Q: What does HSE06 hybrid DFT give for CsTaV2O8 (P21/m)?
A: The calculated band gap is 4.22 eV.

Q: What does r2SCAN+rVV10 give for PdCuH (P4/mmm)?
A: The calculated density is 9.82 g/cm3, the cohesive energy E$_{c}$ is 3.71 eV atom⁻¹ and the DOS(E$_{F}$) is 0.16 per eV per atom.